First-principles data

| Formula | Method | Remark | Result |
|---|---|---|---|
| amorphous Ge30Te36Se34 | r²SCAN+rVV10 | a learned potential made the glass | density 4.84 g/cm³ |
| amorphous Mo49Si29Al22 | r2SCAN | a learned potential made the glass | density 6.82 g/cm³ |
| glassy Si17.3Al11.8Y10.2O46.7N14 | a learned potential | - | density 3.477 g/cm³; number density 78.832 atoms/nm³; mean coordination of the cations 4.736 |
| glassy Zr30.9Hf3.4O59.8N5.9 | r²SCAN+rVV10 | a learned potential made the glass | density 5.945 g/cm³; Young's modulus 147.857 GPa; mean coordination of the cations 6.420; mean bond length 2.137 Å; formation energy -3.466 eV/atom |
| glassy Te-Sb-Ge (22 at.% Sb and 19 at.% Ge, balance Te) | r²SCAN+rVV10 | a learned potential made the glass | density 5.669 g/cm³; Young's modulus 22.138 GPa; mean coordination 2.748; mean bond length 2.800 Å; formation energy 0.027 eV/atom |
| glassy tantalum hafnium zirconium oxide (Ta0.71Hf0.22Zr0.07O2.355) | r²SCAN+rVV10 | a learned potential made the glass | density 7.808 g/cm³; Young's modulus 97.631 GPa; mean coordination of the cations 5.861; mean bond length 2.010 Å; formation energy -3.191 eV/atom |
| amorphous In48Sn20W20Zn12 oxide | r²SCAN+rVV10 | a learned potential made the glass | density 6.712 g/cm³; Young's modulus 86.607 GPa; mean coordination of the cations 5.388; mean bond length 2.054 Å; formation energy -1.890 eV/atom |
| amorphous Zr64Hf36 oxide | r²SCAN+rVV10 | a learned potential made the glass | density 6.92 g/cm³ |
| amorphous Fe81B10C9 | r2SCAN | a learned potential made the glass | density 7.37 g/cm³ |
| glassy tin germanium gallium oxide (Sn0.71Ge0.15Ga0.14O1.93) | r²SCAN+rVV10 | a learned potential made the glass | density 6.055 g/cm³; Young's modulus 115.151 GPa; mean coordination of the cations 5.557; mean bond length 2.019 Å; formation energy -1.743 eV/atom |
| amorphous Si73Mg27 oxynitride with 69% N | r²SCAN+rVV10 | a learned potential made the glass | density 2.92 g/cm³ |
| amorphous Al53Ba22Hf13Sr12 oxide | r²SCAN+rVV10 | a learned potential made the glass | density 4.740 g/cm³; Young's modulus 73.509 GPa; mean coordination of the cations 5.418; mean bond length 2.256 Å; formation energy -3.308 eV/atom |
| glassy hafnium tantalum aluminum zirconium oxide (Hf0.71Ta0.12Al0.1Zr0.07O2.01) | r²SCAN+rVV10 | a learned potential made the glass | density 8.544 g/cm³; Young's modulus 142.249 GPa; mean coordination of the cations 6.240; mean bond length 2.072 Å; formation energy -3.583 eV/atom |
| glassy IGTO (Sn:Ga:In = 58:35:7) | r²SCAN+rVV10 | a learned potential made the glass | density 6.19 g/cm³ |
| glassy Si39.8Al2.1O8.7N49.4 | r²SCAN+rVV10 | a learned potential made the glass | density 2.96 g/cm³ |
| amorphous Ge28Te56Se16 | r²SCAN+rVV10 | a learned potential made the glass | density 5.125 g/cm³; Young's modulus 19.627 GPa; mean coordination 2.637; mean bond length 2.613 Å; formation energy 0.003 eV/atom |